When RbNaCd2P2 (space group P4mm) (on the lattice of RbNaMg2P2) is calculated with WC, the computed smallest direct gap is 0.254 eV.